Simulation summary

O interstitial in amorphous In-Ga-Zn-O (In:Ga:Zn = 5:1:6), mean across sites | HSE06 (relaxed in HSE06) (remark: a learned potential made the glass; not checked against measurements, and a related check on crystals missed) | effective correlation energy U: -0.86 eV
planar-constrained hexagonal h-AlN with 16.7% of the cations replaced by B, 0 GPa, Al₄₀B₈N₄₈ quasirandom supercell, single configuration | r2SCAN+rVV10 (remark: not checked against measurements) | energy relative to the wurtzite phase: 297.8 meV per formula unit
pair of neutral Si and Rb atoms in vacuum, lowest electronic state found, relative to the separated-atom limit | scalar-relativistic MP2 (remark: not checked against measurements) | interaction energy (0.7 Å apart): 365.3 eV | interaction energy (0.8 Å apart): 237.5 eV | interaction energy (0.9 Å apart): 162.2 eV | interaction energy (1 Å apart): 112.8 eV | interaction energy (1.1 Å apart): 77.60 eV | interaction energy (1.2 Å apart): 53.01 eV
gaseous BiBr3, name: bismuth tribromide | binary-encounter-Bethe (BEB) theory on Hartree-Fock orbitals with an ωB97M-V threshold (remark: not checked against measurements) | peak total electron-impact ionization cross section: 16.1 Å² | electron energy at the peak of the ionization cross section: 60 eV
the aqueous cleavage of the Si-N bond of Si(OSiH3)2(OH)-NHSiH3 (a cluster model of silicon oxynitride) by water, 3 further explicit waters, in pure water, associative path | ωB97M-V/SMD//B3LYP-D4 (remark: this method missed its lab check; ωB97M-V's Si-N barriers are far below those from measured etch rates) | gas-phase electronic part of the Gibbs energy barrier at 25 °C: 13.2 kJ/mol | continuum solvation part of the Gibbs energy barrier at 25 °C: -3.7 kJ/mol | zero-point part of the Gibbs energy barrier at 25 °C: 16.9 kJ/mol | thermal enthalpy part of the Gibbs energy barrier at 25 °C: -7.9 kJ/mol | entropic (-TΔS) part of the Gibbs energy barrier at 25 °C: 64.6 kJ/mol
hydroxylated (1̄11) surface of monoclinic ZrO₂ with 4.5 bridging OH groups per nm², band of the bend of OH bonded to two Zr (the 3rd highest in wavenumber of 4 such; one mode per cell) at the reacting site after the step O-H* + MoO2Cl2 → O-MoO2Cl* + HCl, slab model with a cell area of 1.3 nm² | PBEsol (remark: such values missed their lab check in r2SCAN+rVV10; the product may have lower forms) | harmonic wavenumber: 678 cm-1
gas-phase dissociative ionization e⁻ + SiH2(OtBu) → SiH(OtBu)⁺ + H + 2 e⁻ | PBE0-D3(BJ)//ωB97X-D3(BJ) (remark: not checked against measurements) | thermochemical threshold energy at 0 K: 10.29 eV
the reaction CH3CH2CHC* → CH3CHCHC* + H* on Al/Ir-terminated IrAl(110) | RPBE//rev-vdW-DF2 | activation barrier from the adsorbed reactant: 0.78 eV
amorphous In-Ga-Zn-O (In:Ga:Zn = 1:1:2), Ga atom (bonded to 4 O at 1.85 to 1.89 Å), non-defective cell, melt-quench realization 4 | r2SCAN with semicore states (remark: such values missed their lab check; a learned potential made the glass) | quadrupole coupling C_Q of ⁷¹Ga: 8.2 MHz
clean TiN (100) facet, reaction [C2F3O2]* + Ru(EtCp)2 → EtCp* + [C2F3O2]Ru(EtCp)* (Ru(EtCp)2 = bis(ethylcyclopentadienyl)ruthenium) at a full inhibitor layer of CF3COOH (bound by CF3COOH → C2O2F3* + ½ H2; 5.6 per nm²), 1.78 nm² periodic slab, gas held at 10 Pa | transition-state theory on rev-vdW-DF2//r2SCAN+rVV10 (remark: not checked against measurements; from a constrained structure, not a true saddle; the final products' energy is unknown; with estimated vibrations) | log10 of the net rate per site in s⁻¹, ignoring competing reactions (150 °C): -89.7 | log10 of the net rate per site in s⁻¹, ignoring competing reactions (250 °C): -72.8 | log10 of the net rate per site in s⁻¹, ignoring competing reactions (350 °C): -61.2
gas-phase reaction Rh(allyl)(chd) + H2 → RhH(chd) + propene, chd: 1,3-cyclohexadiene | ωB97M-V//PBE0-D3(BJ) (remark: not checked against measurements) | reaction enthalpy at 298 K: 109.8 kJ/mol | Gibbs energy of reaction at 298 K and 1 bar: 88 kJ/mol | Gibbs energy of reaction at 500 K and 1 bar: 72 kJ/mol | Gibbs energy of reaction at 700 K and 1 bar: 58 kJ/mol
Al(C₂H₅)₃Br surface species on an Al₃Ti(110) slab with aluminum termination | rev-vdW-DF2 | net Bader charge on the adsorbate: -0.87 e | work function change on adsorption (one adsorbate per 1.4 nm²): 0.30 eV | highest harmonic wavenumber of the adsorbate: 2999 cm-1